* interstitial hydrogen in amorphous indium gallium oxide (In:Ga = 1:5), charge -1, with H bonded to Ga at 1.89 Å, In at 1.94 Å, and 2.46 Å from the nearest O: r2SCAN meta-GGA (remark: a learned potential made the glass; this method's wavenumbers just missed their lab check) highest harmonic wavenumber of H 1125 cm-1, Bader charge of H -0.46 e
* an O vacancy holding one H in amorphous In-Ga-Zn oxide (In:Ga:Zn = 3:1:1), charge -1, with H bonded to In at 1.85 Å, In at 2.10 Å, and 2.49 Å from the nearest O: r2SCAN meta-GGA (remark: a learned potential made the glass; this method's wavenumbers just missed their lab check) highest harmonic wavenumber of H 1406 cm-1, Bader charge of H -0.48 e
* substitutional hydrogen on an oxygen site, H_O, in amorphous indium gallium zinc oxide (In:Ga:Zn = 3:1:2), charge -1, with H bonded to Zn at 1.75 Å, Zn at 1.94 Å, Zn at 2.05 Å, and 2.58 Å from the nearest O: r2SCAN meta-GGA (remark: a learned potential made the glass; this method's wavenumbers just missed their lab check) highest harmonic wavenumber of H 1137 cm-1, Bader charge of H -0.48 e
* substitutional hydrogen on an oxygen site, H_O, in amorphous indium gallium zinc oxide (In:Ga:Zn = 1:1:2), charge -1, with H bonded to Zn at 1.65 Å, Zn at 1.67 Å, and 2.88 Å from the nearest O: r2SCAN meta-GGA (remark: a learned potential made the glass; this method's wavenumbers just missed their lab check) highest harmonic wavenumber of H 1452 cm-1, Bader charge of H -0.42 e
* interstitial hydrogen in amorphous indium gallium oxide (In:Ga = 1:2), charge -1, with H bonded to Ga at 1.65 Å, Ga at 1.87 Å, and 2.40 Å from the nearest O: r2SCAN meta-GGA (remark: a learned potential made the glass; this method's wavenumbers just missed their lab check) highest harmonic wavenumber of H 1563 cm-1, Bader charge of H -0.45 e
* substitutional hydrogen on an oxygen site, H_O, in amorphous indium gallium zinc oxide (In:Ga:Zn = 2:3:1), charge -1, with H bonded to In at 1.78 Å, and 2.49 Å from the nearest O: r2SCAN meta-GGA (remark: a learned potential made the glass; this method's wavenumbers just missed their lab check) highest harmonic wavenumber of H 1579 cm-1, Bader charge of H -0.43 e
* interstitial H in amorphous In-Zn oxide (In:Zn = 5:1), charge -1, with H bonded to In at 1.87 Å, In at 2.04 Å, and 2.41 Å from the nearest O: r2SCAN meta-GGA (remark: a learned potential made the glass; this method's wavenumbers just missed their lab check) highest harmonic wavenumber of H 1444 cm-1, Bader charge of H -0.46 e
* interstitial hydrogen in amorphous gallium zinc oxide (Ga:Zn = 1:5), charge -1, with H bonded to Ga at 1.60 Å, Zn at 1.76 Å, and 2.52 Å from the nearest O: r2SCAN meta-GGA (remark: a learned potential made the glass; this method's wavenumbers just missed their lab check) highest harmonic wavenumber of H 1788 cm-1, Bader charge of H -0.43 e
* H interstitial in amorphous In-Ga-Zn-O (In:Ga:Zn = 3:2:1), charge -1, with H bonded to Ga at 1.59 Å, and 2.65 Å from the nearest O: r2SCAN meta-GGA (remark: a learned potential made the glass; this method's wavenumbers just missed their lab check) highest harmonic wavenumber of H 1754 cm-1, Bader charge of H -0.43 e
* substitutional hydrogen on an oxygen site, H_O, in amorphous indium gallium zinc oxide (In:Ga:Zn = 2:1:3), charge +1, with H bonded to Ga at 1.65 Å, In at 2.16 Å, and 2.73 Å from the nearest O: r2SCAN meta-GGA (remark: a learned potential made the glass; this method's wavenumbers just missed their lab check) highest harmonic wavenumber of H 1571 cm-1, Bader charge of H -0.49 e
* O vacancy with one H inside, in amorphous GaZnO (cation ratio Ga:Zn = 5:1), charge -1, with H bonded to Ga at 1.59 Å, Ga at 2.15 Å, and 2.46 Å from the nearest O: r2SCAN meta-GGA (remark: a learned potential made the glass; this method's wavenumbers just missed their lab check) highest harmonic wavenumber of H 1750 cm-1, Bader charge of H -0.43 e
* an O vacancy holding one H in amorphous In-Ga oxide (In:Ga = 1:1), charge +1, with H bonded to In at 1.91 Å, In at 2.13 Å, In at 2.44 Å, and 2.61 Å from the nearest O: r2SCAN meta-GGA (remark: a learned potential made the glass; this method's wavenumbers just missed their lab check) highest harmonic wavenumber of H 1294 cm-1, Bader charge of H -0.49 e
* interstitial hydrogen in amorphous indium zinc oxide (In:Zn = 2:1), charge -1, with H bonded to In at 1.92 Å, In at 1.97 Å, In at 2.22 Å, and 2.66 Å from the nearest O: r2SCAN meta-GGA (remark: a learned potential made the glass; this method's wavenumbers just missed their lab check) highest harmonic wavenumber of H 1474 cm-1, Bader charge of H -0.50 e
* an O vacancy holding one H in amorphous InGaZnO4 of low density (5.24 g/cm³), charge -1, with H bonded to Ga at 1.65 Å, Zn at 1.72 Å, and 2.76 Å from the nearest O: r2SCAN meta-GGA (remark: a learned potential made the glass; this method's wavenumbers just missed their lab check) highest harmonic wavenumber of H 1719 cm-1, Bader charge of H -0.45 e
* substitutional hydrogen on an oxygen site, H_O, in amorphous indium gallium zinc oxide (In:Ga:Zn = 5:1:3), charge -1, with H bonded to Zn at 1.64 Å, Zn at 1.73 Å, and 2.61 Å from the nearest O: r2SCAN meta-GGA (remark: a learned potential made the glass; this method's wavenumbers just missed their lab check) highest harmonic wavenumber of H 1605 cm-1, Bader charge of H -0.46 e
* O vacancy with one H inside, in amorphous InZnO (cation ratio In:Zn = 1:1), charge +1, with H bonded to Zn at 1.65 Å, In at 1.82 Å, and 2.72 Å from the nearest O: r2SCAN meta-GGA (remark: a learned potential made the glass; this method's wavenumbers just missed their lab check) highest harmonic wavenumber of H 1605 cm-1, Bader charge of H -0.39 e
* O vacancy with one H inside, in amorphous GaZnO (cation ratio Ga:Zn = 2:1), charge -1, with H bonded to Ga at 1.52 Å, and 2.54 Å from the nearest O: r2SCAN meta-GGA (remark: a learned potential made the glass; this method's wavenumbers just missed their lab check) highest harmonic wavenumber of H 2076 cm-1, Bader charge of H -0.37 e
* interstitial hydrogen in amorphous gallium zinc oxide (Ga:Zn = 1:1), charge -1, with H bonded to Zn at 1.74 Å, Zn at 1.79 Å, and 2.54 Å from the nearest O: r2SCAN meta-GGA (remark: a learned potential made the glass; this method's wavenumbers just missed their lab check) highest harmonic wavenumber of H 1286 cm-1, Bader charge of H -0.47 e
* O vacancy with one H inside, in amorphous InGaO (cation ratio In:Ga = 2:1), charge -1, with H bonded to In at 1.79 Å, In at 1.84 Å, and 2.24 Å from the nearest O: r2SCAN meta-GGA (remark: a learned potential made the glass; this method's wavenumbers just missed their lab check) highest harmonic wavenumber of H 1692 cm-1, Bader charge of H -0.42 e
* V_OH defect (one H inside an O vacancy) in amorphous Ga2O3, charge -1, with H bonded to Ga at 1.59 Å, and 2.40 Å from the nearest O: r2SCAN meta-GGA (remark: a learned potential made the glass; this method's wavenumbers just missed their lab check) highest harmonic wavenumber of H 1764 cm-1, Bader charge of H -0.45 e
* substitutional hydrogen on an oxygen site, H_O, in amorphous indium gallium zinc oxide (In:Ga:Zn = 4:1:1), charge -1, with H bonded to In at 1.75 Å, and 2.56 Å from the nearest O: r2SCAN meta-GGA (remark: a learned potential made the glass; this method's wavenumbers just missed their lab check) highest harmonic wavenumber of H 1665 cm-1, Bader charge of H -0.40 e
* substitutional hydrogen on an oxygen site, H_O, in amorphous indium gallium zinc oxide (In:Ga:Zn = 2:1:2), charge +1, with H bonded to Zn at 1.65 Å, Zn at 1.67 Å, and 2.63 Å from the nearest O: r2SCAN meta-GGA (remark: a learned potential made the glass; this method's wavenumbers just missed their lab check) highest harmonic wavenumber of H 1704 cm-1, Bader charge of H -0.43 e
* substitutional hydrogen on an oxygen site, H_O, in amorphous indium gallium zinc oxide (In:Ga:Zn = 5:1:6), charge -1, with H bonded to Ga at 1.82 Å, In at 1.88 Å, and 2.58 Å from the nearest O: r2SCAN meta-GGA (remark: a learned potential made the glass; this method's wavenumbers just missed their lab check) highest harmonic wavenumber of H 1349 cm-1, Bader charge of H -0.46 e
* interstitial hydrogen in amorphous indium zinc oxide (In:Zn = 1:2), charge -1, with H bonded to Zn at 1.55 Å, In at 2.20 Å, and 2.35 Å from the nearest O: r2SCAN meta-GGA (remark: a learned potential made the glass; this method's wavenumbers just missed their lab check) highest harmonic wavenumber of H 1906 cm-1, Bader charge of H -0.43 e
* O vacancy with one H inside, in amorphous InZnO (cation ratio In:Zn = 1:3), charge -1, with H bonded to Zn at 1.62 Å, Zn at 1.75 Å, and 2.51 Å from the nearest O: r2SCAN meta-GGA (remark: a learned potential made the glass; this method's wavenumbers just missed their lab check) highest harmonic wavenumber of H 1624 cm-1, Bader charge of H -0.45 e
* interstitial H in amorphous Sn-Zn oxide (Sn:Zn = 1:2), charge -1, with H bonded to Sn at 1.80 Å, Zn at 2.20 Å, and 2.46 Å from the nearest O: r2SCAN meta-GGA (remark: a learned potential made the glass; this method's wavenumbers just missed their lab check) highest harmonic wavenumber of H 1564 cm-1, Bader charge of H -0.43 e
* substitutional hydrogen on an oxygen site, H_O, in amorphous indium gallium zinc oxide (In:Ga:Zn = 2:1:1), charge -1, with H bonded to In at 1.87 Å, In at 1.94 Å, and 2.62 Å from the nearest O: r2SCAN meta-GGA (remark: a learned potential made the glass; this method's wavenumbers just missed their lab check) highest harmonic wavenumber of H 1526 cm-1, Bader charge of H -0.47 e
* H interstitial in amorphous In-Ga-Zn-O (In:Ga:Zn = 10:1:1), charge -1, with H bonded to In at 1.84 Å, In at 1.90 Å, and 2.52 Å from the nearest O: r2SCAN meta-GGA (remark: a learned potential made the glass; this method's wavenumbers just missed their lab check) highest harmonic wavenumber of H 1698 cm-1, Bader charge of H -0.45 e
* substitutional hydrogen on an oxygen site, H_O, in amorphous indium gallium zinc oxide (In:Ga:Zn = 1:2:1), charge -1, with H bonded to Ga at 1.60 Å, Zn at 1.96 Å, and 2.67 Å from the nearest O: r2SCAN meta-GGA (remark: a learned potential made the glass; this method's wavenumbers just missed their lab check) highest harmonic wavenumber of H 1724 cm-1, Bader charge of H -0.45 e
* O vacancy with one H inside, in amorphous InHfO (cation ratio In:Hf = 5:1), charge +1, with H bonded to In at 1.86 Å, In at 2.33 Å, In at 2.42 Å, and 2.52 Å from the nearest O: r2SCAN meta-GGA (remark: a learned potential made the glass; this method's wavenumbers just missed their lab check) highest harmonic wavenumber of H 1372 cm-1, Bader charge of H -0.48 e
* V_OH defect (one H inside an O vacancy) in amorphous In2O3, charge +1, with H bonded to In at 1.90 Å, In at 1.92 Å, In at 2.37 Å, and 2.60 Å from the nearest O: r2SCAN meta-GGA (remark: a learned potential made the glass; this method's wavenumbers just missed their lab check) highest harmonic wavenumber of H 1541 cm-1, Bader charge of H -0.48 e
* substitutional hydrogen on an oxygen site, H_O, in amorphous indium gallium zinc oxide (In:Ga:Zn = 1:3:6), charge -1, with H bonded to Zn at 1.63 Å, Zn at 1.79 Å, and 2.55 Å from the nearest O: r2SCAN meta-GGA (remark: a learned potential made the glass; this method's wavenumbers just missed their lab check) highest harmonic wavenumber of H 1636 cm-1, Bader charge of H -0.47 e